## Zr₃N₂S in #194
revTPSS results
DOS near E_F (about ±0.4 eV): 0.304 states/eV per atom

## ordered AlAs₀.₄Sb₀.₆ in #160
HSE06 results
average electron effective mass: 0.17 m₀

## GdSiO in C2/m, -2% uniaxial strain along [11-20]
MACE-MPA-0 (machine-learned potential) results
atomic volume: 17.6 A^3/atom

## Hg₂SbPO₄I₂ in #6
vdW-DF2 results
atomic volume: 25.0 A^3/atom

## ScAsSe₃ in #11
HSE06 results
remark: without LO-TO splitting
highest phonon wavenumber at q = 0 (without LO–TO splitting): 291 1/cm

## Ga₂AlPAs₂ in #156
r2SCAN results
computed electronic band gap: 1.54 eV

## GaB in R3m
PBEsol results
computed electronic band gap: 0.00 eV

## Al₂Te₃ in #44
SOGGA results
atomic volume: 30.6 A^3/atom